First-principles data

Crystal  Symmetry  Functional  Result
Au6Ga2Sb  C2/m, No. 12  r²SCAN  bare Drude plasma energy 5.60 eV; lowest bare plasma energy over all polarisations 4.67 eV; lowest volume plasmon energy E_p 10.77 eV; plasmonic quality factor −ε_1/ε_2 at 633 nm 1.0; absorptance averaged over the solar spectrum in the opaque limit 24 %; daylight transmittance of a 10 nm film 19 %
KHgMn2Cl8  P-1  HSE  calculated electronic band gap 0.00 eV
Ag3VTe4  Pmn21, No. 31  r²SCAN+rVV10  Te 5p PDOS per atom integrated over occupied states 4.6; centroid of the occupied Te 5p PDOS (E_VBM = 0) -2.81 eV
K2TaTe3O12  R-3m, No. 166  r²SCAN  Ta-5d N(E_F) per eV per Ta atom 0.27; Te-5s N(E_F) per eV per Te atom 0.28; Te-5p N(E_F) per eV per Te atom 0.031; O-2p N(E_F) per eV per O atom 0.096
Co2GeAs  P21/c, No. 14  r²SCAN  absorptive part of the interband relative permittivity at 3 eV 14; absorptive part of the interband relative permittivity at 5 eV 17
Li5VO4  P-1, No. 2  HSE  calculated electronic band gap 3.16 eV
C8H10CdCl2N4  Pc, No. 7  r²SCAN+rVV10  C11 27.6 GPa; C12 11.4 GPa; C13 9.3 GPa; C22 25.9 GPa; C23 16.3 GPa; C33 16.9 GPa
Na2UW2O10  P-1, No. 2  r²SCAN  O 2p PDOS per atom integrated over occupied states 4.7; centroid of the occupied O 2p PDOS (E_VBM = 0) -2.29 eV